First-principles data

Calculations on interstitial O in amorphous In-Ga-Zn oxide (In:Ga:Zn = 4:2:3) (at a site where it rests at charge 0 as a peroxide ion, with O bonded to Ga at 1.89 Å, Zn at 2.09 Å, and O bonded to Ga at 2.05 Å, Zn at 2.25 Å, In at 2.40 Å, Fermi level at the conduction band minimum, against ½O2) with r2SCAN (remark: a learned potential made the glass; not checked against measurements, and a related check on crystals missed; a single hole may be bound too weakly; one site in one model) yield a formation energy of the defect in the -1 charge state of 0.71 eV.

With rev-vdW-DF2, we obtain for the reaction CH3N(C)CH3* → CH3N(C)CH2* + H* on Cu(111) (remark: this method missed its lab check) an activation energy from the adsorbed reactant of 1.63 eV.

With DD-r²SCAN, we obtain for Au on Ga's site in InGaZnO4 (space group P2/m) (with its cations ordered, in its lowest form at each charge) (remark: not checked against measurements) a defect relaxation volume for q = 0 of 8.2 Å³, a strain derivative of the formation energy in charge state 0 under tensile biaxial strain in the (001) plane of -159 meV/% and a ∂E_form/∂ε for [100] uniaxial loading with free lateral relaxation, tensile strain positive, charge 0 of 8 meV/%.

With r²SCAN+rVV10, we obtain for the reaction SiCl2(g) + Cl* → SiCl3* (insertion in a surface bond) at a surface Si atom on Cl-terminated Si(001)-(2×1) under −3.0% in-plane strain (in-plane supercell area 2.22 nm²) a TS distance between the two Si atoms that become bonded of 2.69 Å, a d(Si–Cl) at the TS (bond formed) of 2.45 Å, a TS bond length of the Si–Cl bond that is cleaved of 2.24 Å and a lower bound on the imaginary vibrational wavenumber of the transition state of 98 cm⁻¹.

With PBE0-D3(BJ)/SMD//B3LYP-D4 with 12 explicit outer waters, we obtain for the reaction [Fe(H2O)6]³⁺ + C3H10N2 ⇌ [Fe(C3H11N2)(OH)(H2O)4]³⁺ + H2O in aqueous solution (ligand, in any protonation state: 1,3-diaminopropane) (remark: the same calculation in ωB97M-V/SMD missed its lab check; the method's mean absolute error on like measurements is 2.2 log units) a log10 of the stability constant at 25 °C of 9.3.

Calculations on SiI4 adsorbed on the Ru(0001)(2×2)-O surface with O in hcp hollows at 1/4 ML (molecular adsorption, coverage 0.99 nm⁻²) with rev-vdW-DF2 (remark: not checked against measurements; at best metastable, as a reacted form is lower in r2SCAN+rVV10) yield an adsorption energy E_ads (negative = exothermic) of -2.97 eV.

With LDA on r²SCAN+rVV10 geometries, we obtain for a slab model of the tetragonal HfO2 (101) surface (P42/nmc, free-standing, 5 cation layers) (orientation given for a 3.6 × 3.6 × 5.2 Å bulk cell, each surface carrying 4 adsorbed HF per 45 Å²) (remark: not checked against measurements; it may have no barrier to the lower form; sensitive to the arrangement of H; only metastable) an absolute value of the vacuum-level discontinuity across the film of 0.05 eV.

With r2SCAN, we obtain for La-for-Hf substitution in a monoclinic HfO2(001) stack with Ti3AlC(001) electrodes on both sides (in the m-HfO2 dielectric, 8.3 Å from the terminating plane of the electrode at interface 2, first shell of 7 O, density per area 7.5×10¹³ cm⁻²) (remark: one site in one model) a charge state q(E_F = E_F,electrode) of -1 e, a change in the electrode's Bader electron count caused by the defect of -0.20, a Bader effective charge of the La atom (negative = electrons gained) of 2.14 e and a d_min of the La atom (bond to O) of 2.24 Å.

Calculations on a surface Al atom (bonded to 3 O, and to N of the adsorbate; 0.3 Å above the adsorbate-free surface's top heavy atom) beside intact adsorbed NMe3 on pristine α-Al2O3(0001) (surface coverage 0.73 nm⁻²) with r²SCAN ΔSCF on r²SCAN+rVV10 geometries (remark: its calibration, in a metal, may not carry over) yield a BE(Al 2p3/2) relative to E_vac of the surface prior to adsorption (single-line experimental calibration) of 78.12 eV.

With RPBE-D3//r²SCAN+rVV10, we obtain for OH adsorbed on amorphous SiO2 with 2.1 OSiMe3 and 2.1 OH per nm² (coverage 0.69 per nm², intact) (remark: not checked against measurements; distant slab atoms move, so it may depend on the cell's size; one small patch, and a learned potential made the glass; the surface is metastable, as it has a lower form) an adsorption energy E_ads (negative = exothermic) of -0.45 eV.

With optB88-vdW//rev-vdW-DF2, we obtain for the surface reaction HI* + O* → OH* + I* on the Si-terminated TaSi2(10-12) surface (remark: the same calculation in rev-vdW-DF2 missed its lab check; the surface itself rearranges) an activation energy relative to the separately adsorbed reactants of 0.07 eV.

Calculations on Co(CH2CHCH2)(CO)3* dissociation to Co(CH2CHCH2)(CO)2* + CO* on CoSi2(111)-Si with harmonic transition-state theory on rev-vdW-DF2 (remark: this method missed its lab check on barriers) yield a log₁₀(k_−1/s⁻¹), reverse step, per site with θ = 1 for each reacting adsorbate, T = 300 °C of -3.7 and a log10 of the reactive sticking probability at 300 °C of -3.9.

With HSE06 on r²SCAN geometries, we obtain for an H that isn't a hydroxyl's at an O vacancy holding two H (charge +1; with a neutral H atom or a hole on O) in amorphous Ga-Zn oxide (Ga:Zn = 5:1) (remark: not checked against measurements; a learned potential made the glass; such forms are almost never the stable ones) a site-averaged isotropic hyperfine constant of ¹H (4 sites) of 563 MHz, a lowest ¹H Fermi contact hyperfine coupling among 4 sites of 5 MHz, a highest ¹H isotropic hyperfine coupling A_iso among 4 sites of 1293 MHz and a standard deviation (1σ) of the ¹H isotropic hyperfine coupling constant over 4 sites of 630 MHz.

With r²SCAN+SOC, we obtain for Rh2Sb (space group Pnma) (r2SCAN structure, axes b < a < c) a ⟨v_F⟩ of 2.46 ×10⁵ m/s.

With r2SCAN, we obtain for an In atom (bonded to 5 O; 3.21 Å from the defect) at an O vacancy holding two H (charge +2; as one H on metal and a hydroxyl; the missing O was bonded to 2 In, 1 Ga and 1 Zn; nearest metals In at 1.6 Å, Ga at 2.4 Å, In at 2.5 Å, Zn at 2.8 Å and In at 3.7 Å) in amorphous oxide with a metal composition of In:Ga:Zn = 4:1:1 (remark: such values missed their lab check, which had only other elements; a learned potential made the glass) a quadrupole coupling constant C_Q of ¹¹⁵In of 286 MHz and an asymmetry parameter η of the electric field gradient tensor of 0.07.

With r²SCAN on r²SCAN+rVV10 geometries, we obtain for the reaction Al-N + H2 → Al-H + H-N of one molecule with one Al-N bond in amorphous AlN network (for cleavage of one 1.79 Å bond chosen for its low final-state energy, with attack on Al bound to 4 N and the leaving N bridging 3 Al at 107° and 136° to the cleaved bond) (remark: the same calculation in r2SCAN+rVV10 missed its lab check on reaction energies; a learned potential made the glass; other bonds change too; the search is unsure in glasses with a metal; the attacked bond doesn't fully break) a net reaction energy E_rxn (reference: molecule in vacuum and empty glass matrix, negative values favorable) of -0.87 eV.

Calculations on the gas-phase dissociative ionization e⁻ + Ge(dmamp) → Ge⁺ + dmamp + 2 e⁻ (dmamp: 1-dimethylamino-2-methyl-2-propoxo) with PBE0-D3(BJ)//ωB97X-D3(BJ) (remark: not checked against measurements) yield a minimum energy thermochemically required for the reaction at 0 K of 11.97 eV.

With transition-state theory on optB88-vdW//r²SCAN+rVV10, we obtain for MoF6 adsorbed on a full inhibitor layer of acetylacetone (enol) (bound by Hacac → C5H7O2* + ½ H2; 3.4 per nm²) on bare TiN(100) (1.78 nm² cell) (remark: not checked against measurements; each molecule is taken to wait as the bound ion; its electronic state is in doubt; the adsorbed precursor is ionized, so this holds only at about one per cell; with estimated vibrations) an Arrhenius activation energy for molecular desorption (400 °C) of 1.83 eV, a log10 of the molecular desorption rate constant in s⁻¹ at 250 °C of -2.3, a log10 of the molecular desorption rate constant in s⁻¹ at 400 °C of 1.6 and a log10 of the molecular desorption rate constant in s⁻¹ at 550 °C of 4.1.

Calculations on Ba on Ga's site in wurtzite GaN (space group P63mc) with HSE06 (remark: the host's gap may be too narrow; not checked against measurements) yield a (+/0) level relative to the valence band maximum of 0.48 eV, a (+/0) level's depth below the conduction band minimum of 2.73 eV, a (0/-) level relative to the valence band maximum of 1.02 eV and a (0/-) level's depth below the conduction band minimum of 2.20 eV.

Calculations on ZrO2:Mn (Pca2₁, 6.25% cation-site substitution, 3.12% of O sites vacant for charge balance) (zero stress, single Zr30Mn2O62 SQS, single domain, axis 1 ∥ long axis, axis 3 ∥ P (fluorite reference)) with HSE06 (remark: not checked against measurements) yield a 33 component of the piezoelectric strain tensor d of -0.7 pm/V, a 31 component of the piezoelectric strain tensor d of -3.7 pm/V, a 32 component of the piezoelectric strain tensor d of -2.9 pm/V, a 15 component of the piezoelectric strain tensor d of -3.8 pm/V, a 24 component of the piezoelectric strain tensor d of 6.9 pm/V and an effective piezoelectric coefficient d33,f of a clamped film along c of -2.67 pm/V.

With HSE06 on r²SCAN+rVV10 geometries, we obtain for Pca2₁ HfO2 with 6.25% Ce on the cation sites (Hf30Ce2O64 SQS supercell, one configuration, matched to the polar phase's (111) plane at +2% biaxial strain, own lowest-energy orientation) (remark: not checked against measurements) a computed band gap E_g (counting any defect levels) of 3.92 eV.

With RPBE//rev-vdW-DF2, we obtain for NH(a) → H(a) + N(a) on the Si-terminated (111) face of the C54 polymorph of TiSi2 an activation energy from the adsorbed reactant of 1.27 eV.

With PBE0-D3(BJ)/SMD//B3LYP-D4, we obtain for the breaking of the Si-O bond of Si(OH)F2-OH by acid hydrolysis with H3O⁺ as the aqueous etchant (with 3 extra explicit water molecules and 1 M etchant, via an associative route) (remark: this method missed its lab check; probably too high, as the hydronium must stay beside the bond) a ΔG‡ at 25 °C (maximum rise in G from the reactants or any prior minimum) of 61.5 kJ/mol and a log10 of the per-bond transition state theory rate in s⁻¹ at 25 °C in 1 M etchant of 2.0.

Calculations on the fcc Rh(111) / C40 VSi2(0001) junction (listed from the bottom up, matched at 3:1 surface cells, strained by up to 1.4%, close-packed rows parallel) with LAK + Landauer transport (remark: the same calculation in r2SCAN missed its lab check on sharp joins of pure metals; an idealized interface) yield an area-specific resistance of 2.16 fΩ m², an average electron reflection coefficient, incident from the bottom Rh of 88.3 %, a mean electron reflection probability for incidence from the upper VSi2 of 26.7 % and an areal Landauer conductance of 0.2663 ×10¹⁵ S/m².

With ωB97M-V//ωB97X-D3(BJ), we obtain for gaseous BH2(NEtMe) (name: (ethylmethylamino)borane) a N 2p AO contribution to the ionized MO (vertical ionization) of 59 %, a B 2p AO contribution to the ionized MO (vertical ionization) of 14 %, a H 1s AO contribution to the ionized MO (vertical ionization) of 13 %, a C 2p AO contribution to the ionized MO (vertical ionization) of 11 % and a root-mean-square (RMS) radius of the orbital from which the electron is removed in vertical ionization of 1.5 Å.

With r2SCAN, we obtain for vacancy-assisted tungsten migration in cubic ruthenium monoaluminide (RuAl) (space group Pm-3m) (replacing aluminum, with an aluminum-site vacancy as its partner) (remark: not checked against measurements; the vacancy wasn't relaxed in its final electronic state) a solute–vacancy binding energy (positive = attractive) of 0.01 eV.

Calculations on the reaction Ru(tmm)(CO)3 → Ru(tmm)(CO)2* + CO (Ru(tmm)(CO)3 = tricarbonyl(trimethylenemethane)ruthenium) at a full inhibitor layer of 3-hexyne (bound by hexyne + H* → C6H11*; 3.0 per nm²), less one molecule per cell, on hydroxylated monoclinic ZrO2(-111), with 4.5 bridging OH per nm² (1.33 nm² cell, gas at 10 Pa) with transition-state theory on r²SCAN+rVV10 (remark: not checked against measurements; an unconfirmed saddle; the reference layer relaxed to a lower form; the separated products may be too high; with estimated vibrations) yield a log10 of the net rate per site in s⁻¹ at 150 °C, ignoring competing reactions of -19.0, a log10 of the net rate per site in s⁻¹ at 250 °C, ignoring competing reactions of -15.5 and a log10 of the net rate per site in s⁻¹ at 350 °C, ignoring competing reactions of -13.1.

With r²SCAN+rVV10, we obtain for the reaction [C2H3O2]* + Mo(NMe2)4 → NMe2* + [C2H3O2]Mo(NMe2)3 (Mo(NMe2)4 = tetrakis(dimethylamido)molybdenum) at a full inhibitor layer of acetic acid (bound by AcOH + NH2* → C2H3O2* + NH3; 4.3 per nm²) on amorphous Si3N4 with 4.3 NH2 and 4.3 NH per 100 Å² of surface (in-plane cell area 1.16 nm²) (remark: one patch of a glass that a learned potential made; the slab has a lower form) a length of the reacting Mo–O bond in the transition-state structure of 3.12 Å, a length of the reacting N–Si bond in the transition-state structure of 2.36 Å, a length of the reacting Mo–N bond in the transition-state structure of 2.36 Å and a length of the reacting O–Si bond in the transition-state structure of 1.66 Å.

Calculations on the reaction Ru(s) + SiH4(g) → RuSi(s) + 2 H2(g) with RPBE//rev-vdW-DF2 (remark: not checked against measurements) yield a ZPE-uncorrected reaction energy (electronic energies only) of -1.21 eV, a Δ_rG at 200 °C, p_i = 1 bar for every gas of -1.73 eV, a Δ_rG at 300 °C, p_i = 1 bar for every gas of -1.83 eV and a Δ_rG at 400 °C, p_i = 1 bar for every gas of -1.93 eV.

With rev-vdW-DF2, we obtain for the Langmuir–Hinshelwood step BH3* + F* → BH2* + HF* on the (110) surface of Mo precovered with 10.7 F per nm² (slab cell with a surface area of 1.12 nm²) (remark: not checked against measurements; the layer rearranges into a higher form than its reference, and a lower one may exist; an adsorbed state may be short-lived; the layer has a lower arrangement that the search missed) a ΔE of reaction with adsorbates at infinite separation of 0.85 eV.

Calculations on the gas-phase abstraction pathway from GaF3 + SiH3 to GaF2 + SiH3F with ωB97M-V//ωB97X-D3(BJ) yield a heat of reaction ΔH at 298 K of -125.0 kJ/mol, a ΔG_rxn (100 °C, 1 bar) of -128.0 kJ/mol, a ΔG_rxn (200 °C, 1 bar) of -128.6 kJ/mol, a ΔG_rxn (300 °C, 1 bar) of -129.0 kJ/mol and a ΔG_rxn (400 °C, 1 bar) of -129.3 kJ/mol.

Calculations on the gas-phase dissociative electron attachment e⁻ + ZrF4(NH3) → ZrF3(NH3) + F⁻ with r²SCAN-D4//ωB97X-D3(BJ) (remark: not checked against measurements) yield a minimum energy thermochemically required for the reaction at 0 K of 3.46 eV.